Computed values

crystal & symmetry & system & theory & remark & result \\
\hline
HfTaTi$_{2}$Si$_{4}$ & Pmmm & - & LAK & - & DOS within ~0.2 eV of E$_{F}$ 0.510 states/eV per atom \\
InCN$_{2}$ & P6$_{3}$/mmc & - & PBEsol & doubtful & DOS within ~0.2 eV of E$_{F}$ 0.230 states/eV per atom \\
TiNbO$_{4}$ & I$\bar{4}$m2 & (001) in-plane biaxial strain of +1.2% & vdW-DF & - & DOS within ~0.2 eV of E$_{F}$ 0.578 states/eV per atom; spin polarization near E$_{F}$ 71.16 %; maximum spin magnetic moment on a single atom 0.462 μ_B; strain energy per atom 2.897 meV atom⁻¹; mean in-plane normal stress in the tension-positive convention 3.053 GPa \\
CoNiGeSi & Pmm2 & - & LDA & - & DOS within ~0.2 eV of E$_{F}$ 0.500 states/eV per atom; mean carrier speed at the Fermi energy 3.291 10⁵ m/s \\
TiMoN$_{2}$ & P$\bar{6}$m2 & constrained to the ZrMoN$_{2}$ lattice & PBE & - & DOS within ~0.2 eV of E$_{F}$ 0.518 states/eV per atom; mean carrier speed at the Fermi energy 3.493 10⁵ m/s \\
face-centered cubic Pb & - & - & PBEsol+SOC & - & DOS within ~0.2 eV of E$_{F}$ 0.510 states/eV per atom; mean carrier speed at the Fermi energy 13.47 10⁵ m/s \\
Nb$_{2}$S$_{2}$SeTe & P3m1 & - & LDA & - & DOS within ~0.2 eV of E$_{F}$ 1.035 states/eV per atom \\
InVP₂I₂ & No. 187 & +0.5% biaxial strain in the (0001) plane & PBE+D3(BJ) & - & DOS within ~0.2 eV of E$_{F}$ 0.461 states/eV per atom; strain energy per atom 0.461 meV atom⁻¹; mean in-plane normal stress in the tension-positive convention 0.644 GPa \\
Hg$_{2}$GaAlO$_{4}$ & P$\bar{3}$m1 & - & PBEsol & - & DOS within ~0.2 eV of E$_{F}$ 0.466 states/eV per atom \\
B2 ZrRu & - & - & PBEsol & - & DOS within ~0.2 eV of E$_{F}$ 0.313 states/eV per atom; mean carrier speed at the Fermi energy 6.887 10⁵ m/s; shear modulus (VRH average) 84.67 GPa; Hill-averaged Young's modulus 222.4 GPa; elastic stiffness c11 355.4 GPa; elastic stiffness c12 120.5 GPa \\
Ta$_{2}$H & C2/m & - & PBE & - & DOS within ~0.2 eV of E$_{F}$ 0.530 states/eV per atom; mean carrier speed at the Fermi energy 5.367 10⁵ m/s \\
fluorite-type CoSi$_{2}$ & Fm$\bar{3}$m & biaxially strained by +2.4% in the (001) plane, cell otherwise fixed & r2SCAN & - & DOS within ~0.2 eV of E$_{F}$ 0.340 states/eV per atom; mean carrier speed at the Fermi energy 7.541 10⁵ m/s; strain energy per atom 17.92 meV atom⁻¹; mean in-plane normal stress in the tension-positive convention 9.133 GPa \\
Ge2InSbTe5 & P3m1 & +0.5% uniaxial strain along [11-20] & LDA & - & DOS within ~0.2 eV of E$_{F}$ 0.322 states/eV per atom \\
CdCu$_{2}$ & I4/mmm & - & r2SCAN & - & DOS within ~0.2 eV of E$_{F}$ 0.275 states/eV per atom; mean carrier speed at the Fermi energy 11.54 10⁵ m/s \\
MoGePt & I4mm & - & optB86b-vdW & doubtful & DOS within ~0.2 eV of E$_{F}$ 0.209 states/eV per atom \\
Heusler LuCu$_{2}$In & Fm$\bar{3}$m & sheared by +2.25% between the [110] and [001] axes & PBEsol & - & DOS within ~0.2 eV of E$_{F}$ 0.330 states/eV per atom; mean carrier speed at the Fermi energy 7.149 10⁵ m/s; strain energy per atom 1.514 meV atom⁻¹; shearing stress (τ) 1.363 GPa \\